rev-vdW-DF2 run on a 3-layer stack of InSe in AbbA BccB CaaC stacking, sites lettered from the bottom, anions in capitals, in an applied vertical field D/ε0, positive upward, atoms held fixed (remark: not checked against measurements) finished: computed energy gap in an applied field of -2 V/nm = 0.659 eV, computed energy gap in an applied field of -1 V/nm = 0.701 eV, computed energy gap in an applied field of -0.4 V/nm = 0.715 eV, computed energy gap in an applied field of 0 V/nm = 0.719 eV, computed energy gap in an applied field of 0.4 V/nm = 0.719 eV, computed energy gap in an applied field of 1 V/nm = 0.710 eV
HSE06 on r²SCAN+rVV10 geometries run on AbA BcB AbA polytype of 3-layer MoS2, stacking read from the bottom up, capitals denote anions, perpendicular displacement field D/ε0, positive from bottom to top, ions clamped (remark: not checked against measurements) finished: computed energy gap in an applied field of -2 V/nm = 1.307 eV, computed energy gap in an applied field of 0 V/nm = 1.579 eV, computed energy gap in an applied field of 2 V/nm = 1.306 eV